Simulation summary

1. ScY2AlN4 [P2/m]: MACE-MPA-0 (machine-learned potential) bulk elastic modulus 178 GPa
2. VAgZn2 [P4/mmm]: DFT-PBEsol bulk elastic modulus 136 GPa
3. Sc6Pd3LiAg2 [Immm]: DFT-PBEsol bulk elastic modulus 97 GPa
4. Zr4Fe2Pd2Bi3Sb [C2]: DFT-PBEsol bulk elastic modulus 130 GPa
5. TaCuAl [Imma]: DFT-PBEsol bulk elastic modulus 184 GPa
6. Ca3Hg2Ga [P4/mmm]: DFT-HSE06 bulk elastic modulus 38 GPa
7. BaCdCu2O4 [Cmmm]: MACE-MPA-0 (machine-learned potential) bulk elastic modulus 64 GPa
8. Ca2Cl3F [Pmn21]: PET-MAD-S 1.6 (machine-learned potential) bulk elastic modulus 30 GPa
9. SrLuAgSe3 [Cmcm]: MACE-MPA-0 (machine-learned potential) bulk elastic modulus 44 GPa
10. ZrTiCu [P4/nmm]: MACE-MPA-0 (machine-learned potential) bulk elastic modulus 102 GPa
11. Mg4Sc4ZnAg [Cmmm]: DFT-PBEsol (remark: doubtful: it relaxed to a cell whose proportions differ from the given one's by over 8%) bulk elastic modulus 54 GPa
12. BaHBr2 [P2/m]: PET-OMat-S (machine-learned potential) bulk elastic modulus 23 GPa
13. Ta2NbN3 [P63/mmc]: PET-MAD-S 1.6 (machine-learned potential) bulk elastic modulus 281 GPa
14. BaMg6In2 [P4/mmm]: DFT-r2SCAN bulk elastic modulus 38 GPa
15. InPbI2Br [Cm]: DFT-PBEsol bulk elastic modulus 11 GPa
16. VIr3 [Pm-3m]: PET-OMAD-S (machine-learned potential) bulk elastic modulus 323 GPa
17. KRb3Zn2Se4 [Cm]: DFT-PBEsol bulk elastic modulus 22 GPa
18. Ca2Pd3Au [R-3m]: PET-OMat-S (machine-learned potential) bulk elastic modulus 90 GPa
19. LaSn2Sb [P4/mmm]: DFT-HSE06 bulk elastic modulus 60 GPa
20. Rb2PdAsP [P21/m]: MACE-MPA-0 (machine-learned potential) bulk elastic modulus 23 GPa
21. Cs4K3RbTe4 [P-43m]: MACE-MPA-0 (machine-learned potential) bulk elastic modulus 12 GPa
22. InLuZn [P-62m]: DFT-PBEsol bulk elastic modulus 79 GPa
23. TaTiRu6 [P4/mmm]: PET-OMAD-S (machine-learned potential) bulk elastic modulus 268 GPa
24. La2Pd2SnAs [P-6m2]: DFT-PBEsol bulk elastic modulus 89 GPa